DFT results

Compound & Case & Functional & Remark & Principal ¹⁷O hyperfine value (smallest in size) [MHz] & Principal ¹⁷O hyperfine value (middle in size) [MHz] & Principal ¹⁷O hyperfine value (largest in size) [MHz] & Core-polarization part of the isotropic ¹⁷O hyperfine coupling [MHz] \\
\hline
low quartz (silicon(IV) oxide) & C_{Si}–O_{i} pair, charge -1, spin 1/2, about C1 symmetry, nucleus: O with 2 Si at 1.58 to 1.71 Å, 2.34 Å from the atom with the most spin & HSE06 & this charge is never the stable one & -9.40 & -9.60 & -30.5 & 5.21 \\